Computed values

Q: What does HSE06 on r2SCAN geometries give for a Zn atom (bonded to 4 O; 2.54 Å from the defect) at interstitial H (charge +1; as a hydroxyl; nearest metals Ga at 2.5 Å, Zn at 2.5 Å, Zn at 2.5 Å, Zn at 2.6 Å and Ga at 3.0 Å) in InGaZnO4 in the amorphous state (remark: such values missed their lab check; a learned potential made the glass)?
A: The ⁶⁷Zn C_Q is 26.6 MHz.